r2SCAN+rVV10 on rescaled r2SCAN geometries run on ditungsten carbide (space group P-31m), H_i, another low site, H next to 6 W and 2 C, 2.10 Å from the nearest ideal W site (remark: not checked against measurements) finished: relative energy E_rel with respect to the site most favoured by r2SCAN (H with 6 W and 2 C neighbours, no zero-point correction) = 0.07 eV
PBEsol on rescaled r2SCAN geometries run on iridium monosilicide (space group Pnma), H_i, another low site, H next to 3 Ir and 2 Si, 1.75 Å from the nearest ideal Ir site (remark: not checked against measurements) finished: relative energy E_rel with respect to the site most favoured by r2SCAN (H with 2 Ir and 2 Si neighbours, no zero-point correction) = 0.00 eV
RPBE on rescaled r2SCAN geometries run on molybdenum (space group Im-3m), Cl_i, another low site, Cl next to 6 Mo, 1.58 Å from the nearest ideal Mo site (remark: not checked against measurements) finished: E − E_ref (no ZPE, ref. = most stable site in r2SCAN, with Cl adjacent to 4 Mo) = 0.17 eV
r2SCAN+rVV10 on rescaled r2SCAN geometries run on titanium (space group P63/mmc), H_i, another low site, H next to 4 Ti, 1.76 Å from the nearest ideal Ti site (remark: not checked against measurements) finished: E − E_ref (no ZPE, ref. = most stable site in r2SCAN, with H adjacent to 6 Ti) = 0.10 eV
r2SCAN+rVV10 on rescaled r2SCAN geometries run on TiAl3 (space group I4/mmm), interstitial H, another low site, H next to 3 Al and 2 Ti, 1.72 Å from the nearest ideal Al site (remark: not checked against measurements) finished: relative energy E_rel with respect to the site most favoured by r2SCAN (H with 1 Ti and 4 Al neighbours, no zero-point correction) = 0.21 eV
PBEsol on rescaled r2SCAN geometries run on Ti2AlC (space group P63/mmc), interstitial H, another low site, H next to 3 Al and 2 Ti, 1.76 Å from the nearest ideal Al site (remark: not checked against measurements) finished: relative energy E_rel with respect to the site most favoured by r2SCAN (H with 1 Al and 3 Ti neighbours, no zero-point correction) = 0.23 eV
RPBE on rescaled r2SCAN geometries run on nickel monoaluminide (space group Pm-3m), O_i, another low site, O next to 3 Al and 2 Ni, 1.47 Å from the nearest ideal Ni site (remark: not checked against measurements) finished: relative energy E_rel with respect to the site most favoured by r2SCAN (O with 2 Al and 2 Ni neighbours, no zero-point correction) = 0.12 eV
RPBE on rescaled r2SCAN geometries run on iridium (space group Fm-3m), He_i, another low site, He next to 3 Ir, 1.62 Å from the nearest ideal Ir site (remark: not checked against measurements) finished: E − E_ref (no ZPE, ref. = most stable site in r2SCAN, with He adjacent to 4 Ir) = 0.03 eV
r²SCAN run on purple plague (space group Fm-3m), Cl_i, another low site, Cl next to 2 Al and 2 Au, host Al displaced off the lattice sites, 1.67 Å from the nearest ideal Al site (remark: not checked against measurements) finished: energy relative to the most stable r2SCAN site (Cl with 4 Al and 1 Au neighbors, host Au displaced off the lattice sites) excluding zero-point energy = 0.22 eV
PBEsol on rescaled r2SCAN geometries run on scandium trialuminide (space group Pm-3m), H_i, another low site, H next to 6 Al, 2.04 Å from the nearest ideal Al site (remark: not checked against measurements) finished: relative energy E_rel with respect to the site most favoured by r2SCAN (H with 2 Al and 2 Sc neighbours, no zero-point correction) = 0.30 eV
r2SCAN+rVV10 on rescaled r2SCAN geometries run on ruthenium monosilicide (space group Pm-3m), O_i, another low site, O next to 2 Si and 2 Ru, 1.60 Å from the nearest ideal Si site (remark: not checked against measurements) finished: E − E_ref (no ZPE, ref. = most stable site in r2SCAN, with O adjacent to 2 Si) = 0.00 eV
RPBE on rescaled r2SCAN geometries run on diniobium nitride (space group P-31m), H_i, another low site, H next to 6 Nb and 2 N, 2.17 Å from the nearest ideal Nb site (remark: not checked against measurements) finished: relative energy E_rel with respect to the site most favoured by r2SCAN (H with 6 Nb and 2 N neighbours, no zero-point correction) = 0.04 eV